crystal, space group, system, method, remark, result
"loss of one H atom from adsorbed CF2CCHC(CF2)OH to the surface, forming CF2CCHC(CF2)O* and H*, on Al-terminated CuAl2(001) (θ phase)", -, -, harmonic transition-state theory on optB88-vdW//rev-vdW-DF2, the same calculation in rev-vdW-DF2 missed its lab check on barriers, "log10 of the forward rate constant in s⁻¹ (200 °C) 6.0; log10 of the forward rate constant in s⁻¹ (300 °C) 7.2; log10 of the forward rate constant in s⁻¹ (400 °C) 8.1; log10 of the backward rate constant in s⁻¹ (300 °C, per site at unit coverages) -2.1; log10 of the reaction probability per collision from the gas (300 °C) 0.0"
gas-phase dissociation TaCl2(NMe2)⁺ → TaCl2⁺ + NMe2, -, -, ωB97M-V//ωB97X-D3(BJ), not checked against measurements, dissociation energy at 0 K 5.26 eV
reaction Mo(cyclo[CCHCHCHCHCH])* → Mo* + cyclo[CCHCHCHCHCH]* on Mo/N-terminated β-Mo2N(001), -, -, rev-vdW-DF2, -, Mo-C distance in the transition state (breaking bond) 2.80 Å; magnitude of the transition state's imaginary frequency (rigid slab) 64 cm-1; net Bader charge on the adsorbate in the transition state -0.79 e; zero-point correction to the forward barrier -0.07 eV
sinoite (disilicon dinitride oxide), -, "P(Si)–C(N) pair, net charge 0 e", r2SCAN meta-GGA, -, Bader charge of O (one atom 2.1 Å from the defect's centre) -1.61 e; Bader charge of N (mean over 2 atoms 2.1 Å from the defect's centre) -2.24 e; Bader charge of Si (mean over 2 atoms 2.3 Å from the defect's centre) 3.07 e; Bader charge of N (one atom 3.0 Å from the defect's centre) -2.31 e; Bader charge of Si (one atom 3.0 Å from the defect's centre) 3.12 e; Bader charge of O (one atom 3.1 Å from the defect's centre) -1.64 e
CH3* on Si/Ti-terminated Ti5Si3(0001), -, simulation cell of 1.44 nm² in the surface plane, RPBE//rev-vdW-DF2, not checked against measurements; the program warned about an electronic state, mean adsorption energy per adsorbate (negative if bound) (6.9 per nm²) -1.55 eV; mean adsorption energy per adsorbate (negative if bound) (8.3 per nm²) -1.46 eV
rearranged F-bearing amorphous Al2O3 surface in which 5.4 O atoms per nm² have each been replaced by 2 F, -, lateral cell area of 1.11 nm², r2SCAN+rVV10, "a rebuilt layer, which a real surface needn't reach; one patch of a glass that a learned potential made", highest occupied level of the slab's upper half (relative to vacuum) -8.46 eV; lowest unoccupied level of the slab's upper half (relative to vacuum) -2.79 eV
bare Ru(0001) surface, -, "reaction [C5H14NSi]* + CoCp(CO)2 → C5H5* + [C5H14NSi]Co(CO)2* (CoCp(CO)2 = dicarbonyl(cyclopentadienyl)cobalt) at a full inhibitor layer of (dimethylamino)trimethylsilane (bound by SiMe3(NMe2) → SiC5H14N* + ½ H2; 1.9 per nm²), at a gas pressure of 10 Pa, in a 1.57 nm² simulation cell", transition-state theory on optB88-vdW//r2SCAN+rVV10, "not checked against measurements; from a constrained structure, not a true saddle; with estimated vibrations", log10 of the rate constant of the reaction from the adsorbed state in s⁻¹ (250 °C) -10.3
quartz (silicon(IV) oxide), "P3_221, no. 154", "point defect Pt(i), M_tot = 0 μ_B at q = 0, M_tot = 1 μ_B at q = -1", DD-r2SCAN, one charge is never the lowest (negative U); such values missed their lab check, "relaxation energy (charge 0, from the geometry of charge -1) 2.09 eV; relaxation energy (charge -1, from the geometry of charge 0) 2.40 eV"